InF3(01-12), reaction In(CH3)2* + F* → In vacancy + InF(CH3)2(g) at a top In atom (originally bonded to 6 F), 1.17 nm² cell by RPBE//r2SCAN+rVV10 (remark: not checked against measurements; a state may be metastable) => desorption energy of the etching product 1.04 eV
amorphous SiO₂ with 4.1 OH/nm², reaction O-H* + HfCl4 → O-HfCl3* + HCl at a full inhibitor layer of butyl(dimethylamino)dimethylsilane (bound by SiMe2(nBu)(NMe2) + H* → SiC6H15* + C2H7N; 2.1 per nm²), less one molecule per cell,, 1.45 nm² cell by rev-vdW-DF2//r2SCAN+rVV10 (remark: not checked against measurements; one patch of a glass that a learned potential made; the slab has a lower form) => apparent activation energy relative to the separated reactants -0.23 eV, activation energy E_a referenced to the adsorbed state 0.53 eV, ΔE‡ shift of the TS level by the inhibitor (inhibited − uninhibited, best site on each) 0.23 eV, reaction energy from the separated reactants to the adsorbed products -0.57 eV, reaction energy from the separated reactants to the separated products -0.29 eV
N_O in the W(110)/m-HfO₂(010)/W(110) stack, 1.5 Å from the electrode's outer plane at interface 1, at a site bonded to 1 Hf + 2 W, 9.4×10¹³ per cm² by LAK (remark: one site in one model; the defect moves or rebonds away from this site; includes a wider rearrangement of the stack; only its sign was checked against measurements) => electron injection barrier shift (positive = EWF increase) 0.08 eV
tetragonal TiAlN₂ (space group I4₁/amd), diffusion of N-site Si via N vacancies, an ordered alloy by optB86b-vdW on r2SCAN geometries (remark: not checked against measurements) => E_b(solute–vacancy), with E_b > 0 for attraction 0.71 eV